Calculations on SiHF₃ on Mo(110) with rev-vdW-DF2 (remark: this method missed its lab check; some starts fell apart, so it may be short-lived) yield an energy of adsorption (negative = exothermic) of -0.22 eV and a formation energy taking HF(g), SiH₄(g) and H₂(g) as reference states of -4.13 eV.
With RPBE-D3//r2SCAN+rVV10, we obtain for adsorbed SiCl₄ on a hydroxylated α-Al₂O₃(0001) slab with 5.1 terminal OH and 5.1 bridging OH per square nanometre (molecular adsorbate, areal density 0.73 nm⁻²) (remark: not checked against measurements; at best metastable, as a reacted form is lower in r2SCAN+rVV10) an adsorption energy, defined as E(adsorbate/surface) − E(surface) − E(free adsorbate) of -0.15 eV.
With r2SCAN+rVV10//rev-vdW-DF2, we obtain for Ru(Me-amd)2(CO)2 adsorbed on Ru(10-11) (Me-amd: N,N'-dimethylacetamidinate) (remark: the same calculation in rev-vdW-DF2 missed its lab check; some starts fell apart, so it may be short-lived) an energy of adsorption (negative = exothermic) of -6.16 eV and an E_f [Ru(s)/CH₄(g)/NH₃(g)/H₂O(g)/H₂(g) references] of 8.76 eV.
With r2SCAN+rVV10, we obtain for CH₄ adsorbed on the clean m-HfO₂(001) surface (molecular adsorbate, areal density 0.95 nm⁻²) (remark: the surface is metastable, as it has a lower form) an adsorption energy, defined as E(adsorbate/surface) − E(surface) − E(free adsorbate) of -0.29 eV.
With ωB97M-V//r2SCAN+rVV10, we obtain for B2H6 adsorbed on Si(100)-(2×1), with one NH2 and one H on each dimer, and every NH2 on the same side of the row (coverage 0.85 per nm², intact) (remark: not checked against measurements) an adsorption energy, defined as E(adsorbate/surface) − E(surface) − E(free adsorbate) of -0.25 eV.
With r2SCAN+rVV10, we obtain for WCp2H2 adsorbed on α-cristobalite SiO2(101) with 4.9 single silanols per nm² (molecular adsorbate, areal density 0.61 nm⁻²) (remark: this method missed its lab check) an adsorption energy, defined as E(adsorbate/surface) − E(surface) − E(free adsorbate) of -1.10 eV.
With rev-vdW-DF2//r2SCAN+rVV10, we obtain for SiH3(NEt2) adsorbed on β-Si3N4(0001) with 6.0 NH2 and 6.0 NH per nm² (molecular adsorbate, areal density 0.67 nm⁻²) (remark: not checked against measurements) an adsorption energy, defined as E(adsorbate/surface) − E(surface) − E(free adsorbate) of -0.46 eV.
With RPBE//rev-vdW-DF2, we obtain for Ir(MeCp)(chd) adsorbed on Ir(111) precovered with 5.6 CO per nm² (1.61 nm² cell, chd: 1,3-cyclohexadiene) (remark: the same calculation in rev-vdW-DF2 missed its lab check on clean surfaces; includes a transfer of charge that depends on the cell, and is probably overstated) an energy of adsorption (negative = exothermic) of 0.74 eV.